r2SCAN+D3(BJ)-ATM run on Rh5Sn (Cmmm), neutral Rh vacancy (site 3 of 3), 36-atom cell, Rh-rich finished: E_f = 1.72 eV
MACE-MPA-0 (machine-learned potential) run on HfTa4VC4 (P2/m), neutral C vacancy (next to 2 Hf, 3 Ta and 1 V), 30-atom cell, from the pure elements finished: E_f = 2.10 eV
BLYP run on NiCuZnAl (P4mm), neutral Cu-on-Zn antisite, 32-atom cell, from the pure elements (remark: doubtful: it includes the strain energy of another functional's geometry) finished: E_f = -0.01 eV
LDA run on cubic In3Sn (Pm-3m), Va_In^{0}, 32-atom supercell, In-rich conditions (remark: doubtful: it includes the strain energy of another functional's geometry) finished: E_f = 0.52 eV
MS-B86bl run on orthorhombic Ir5RhAl6 (Cmmm), N_i^{0}, 36-site supercell, all Δμ = 0 relative to the elemental phases (remark: doubtful: it includes the strain energy of another functional's geometry) finished: E_f = 4.04 eV
OFR2 run on cubic MgRh2Si (Fm-3m), Va_Rh^{0}, 32-site supercell, all Δμ = 0 relative to the elemental phases finished: E_f = 1.15 eV
PBEsol run on tetragonal HfRuNiSi2 (I-4m2), Hf_Ru^{0}, 25-site supercell, all Δμ = 0 relative to the elemental phases finished: E_f = 1.99 eV
HSE06 run on monoclinic In6P3As2Sb (Pm), Va_P^{0} (site 3 of 3), 24-site supercell, all Δμ = 0 relative to the elemental phases (remark: doubtful: it includes the strain energy of another functional's geometry) finished: E_f = 2.93 eV
rMS-RPBEl run on K3Au3As2 (R-3m), neutral K vacancy (14-fold site), 32-atom cell, from the pure elements (remark: doubtful: it includes the strain energy of another functional's geometry) finished: E_f = 1.56 eV
HSE06 run on hexagonal Ta3VN4 (P-6m2), N_i^{0}, 32-site supercell, all Δμ = 0 relative to the elemental phases (remark: doubtful: it includes the strain energy of another functional's geometry) finished: E_f = 4.29 eV
rev-vdW-DF2 run on rhombohedral NbV2C2 (R-3m), Va_V^{0}, 35-site supercell, all Δμ = 0 relative to the elemental phases (remark: doubtful: it includes the strain energy of another functional's geometry) finished: E_f = 4.02 eV
HSE06 run on cubic MoCu3Se4 (P-43m), Cu_Se^{0}, 32-site supercell, all Δμ = 0 relative to the elemental phases (remark: doubtful: it includes the strain energy of another functional's geometry) finished: E_f = 2.64 eV
HSE06 run on orthorhombic MgZn3O4 (Cmmm), Va_O^{0} (next to 1 Mg and 5 Zn), 32-site supercell, all Δμ = 0 relative to the elemental phases finished: E_f = 4.74 eV
PBEsol run on LaY2Lu3O9 (Cm), neutral La interstitial, 30-atom cell, from the pure elements finished: E_f = 6.02 eV
HSE06 run on monoclinic YCuAs2 (C2/m), Cu_Y^{0}, 32-site supercell, all Δμ = 0 relative to the elemental phases (remark: doubtful: it includes the strain energy of another functional's geometry) finished: E_f = 5.02 eV
MACE-MPA-0 (machine-learned potential) run on tetragonal MoCoNi2 (I4/mmm), Va_Co^{0}, 36-site supercell, all Δμ = 0 relative to the elemental phases finished: E_f = 1.25 eV
SevenNet-0+D3(BJ) (machine-learned potential) run on Hf2Zr2S3Se5 (P1), neutral Zr interstitial, 48-atom cell, from the pure elements finished: E_f = -2.45 eV
r2SCAN+SOC run on orthorhombic Al5P2AsSb2 (Imm2), As_Sb^{0}, 70-site supercell, all Δμ = 0 relative to the elemental phases (remark: doubtful: it includes the strain energy of another functional's geometry) finished: E_f = -0.85 eV
HSE06 run on hexagonal Ni2Sn3 (P63/mmc), Va_Sn^{0} (10-fold site), 30-atom supercell, Sn-rich conditions (remark: doubtful: it includes the strain energy of another functional's geometry) finished: E_f = 1.63 eV
BEEF-vdW run on orthorhombic Fr2Ni3S4 (Fmmm), Va_Ni^{0} (site 1 of 2), 36-site supercell, all Δμ = 0 relative to the elemental phases (remark: doubtful: it includes the strain energy of another functional's geometry) finished: E_f = 1.97 eV
PBEsol+D3(BJ) run on trigonal In4Ga2Te3Se3 (P3m1), Va_Se^{0} (site 3 of 3), 36-site supercell, all Δμ = 0 relative to the elemental phases (remark: doubtful: it includes the strain energy of another functional's geometry) finished: E_f = 2.74 eV
PET-MAD-S 1.6 (machine-learned potential) run on Ta8Nb2C5 (P-1), neutral Ta-on-Nb antisite, 30-atom cell, from the pure elements finished: E_f = -0.15 eV
SCAN run on orthorhombic Ag2PbGeS4 (Ama2), Ge_Pb^{0}, 32-site supercell, all Δμ = 0 relative to the elemental phases (remark: doubtful: it includes the strain energy of another functional's geometry) finished: E_f = 1.15 eV
N12 run on tetragonal Mg3VRh4 (P4/mmm), Va_Mg^{0} (8-fold site), 32-site supercell, all Δμ = 0 relative to the elemental phases (remark: doubtful: it includes the strain energy of another functional's geometry) finished: E_f = 3.39 eV